formula & symmetry & case & theory & remark & result \\
\hline
Ti$_{2}$SiGe & C2/m, No. 12 & +1% isotropic strain within the (001) plane & revPBE & doubtful & Fermi velocity averaged over the Fermi surface 3.682 10⁵ m/s \\
TiNbN2 & P4/mmm & - & DFT-PBE & - & N(E) within ~0.2 eV of E$_{F}$ 0.498 states/eV per atom \\
Pb4AlGa3Si4H4 & P3m1 & - & optB88-vdW & doubtful: it includes the strain energy of another functional's geometry & enthalpy of formation 0.3 eV/atom \\
NiCoBr$_{4}$ & - & nanosheet & optB86b-vdW & - & magnetic moment per atom 0.8 μB per atom \\
Au$_{3}$LiO$_{2}$ & R$\bar{3}$m, No. 166 & - & DFT-PBEsol & - & Hill-averaged shear modulus G$_{H}$ 9.37 GPa; Hill Young's modulus E$_{H}$ 27.22 GPa; single-crystal elastic constant C11 113.2 GPa; single-crystal elastic constant C12 94.61 GPa; single-crystal elastic constant C13 83.25 GPa \\
Sn$_{2}$Cd$_{2}$GeO$_{8}$ & C2/m, No. 12 & - & MACE-MPA-0 (machine-learned potential) & - & compression modulus 110 GPa \\
Sn$_{2}$CuAu & P$\bar{3}$m1, No. 164 & +1.6% isotropic strain within the (0001) plane & revPBE & - & N(E) within ~0.2 eV of E$_{F}$ 0.347 states/eV per atom; Fermi velocity averaged over the Fermi surface 10.93 10⁵ m/s \\
Pt$_{3}$Co$_{3}$Fe$_{2}$ & P$\bar{4}$m2, No. 115 & lattice fixed to that of Fe$_{2}$Co$_{3}$Ni$_{3}$ & DFT-PBEsol & - & average distance from each atom to its closest neighbor 2.428 Å; average distance from the Pt site to its 12 nearest neighbors 2.483 Å \\
Hg$_{2}$SeTe & R3m, No. 160 & - & PBE+D3 & - & mean atomic volume 33 Å3/atom \\
Na2SbNbO6 & P4/mmm & - & SCAN & doubtful: it includes the strain energy of another functional's geometry & enthalpy of formation -2.3 eV/atom \\
CaZn2Sb2 & P-3m1 & - & PET-OMAD-S (machine-learned potential) & - & enthalpy of formation -0.4 eV/atom \\
Cu$_{3}$TeS$_{3}$Cl & R3m, No. 160 & - & PW91 & doubtful & m$_{h}$* (harmonic average over directions) 0.928 m₀ \\